Crystal	Space group	Theory	Remark	Harmonic average of the effective mass of holes over crystal directions [m0]
ordered Pb₂Sn₀.₅Ge₀.₅Br₆	C2/m, no. 12	r2SCAN+rVV10	-	1.788
Ba1 F4 H2 O2 Te1	Pmn2₁, no. 31	r2SCAN+D3(BJ)-ATM	doubtful	6.950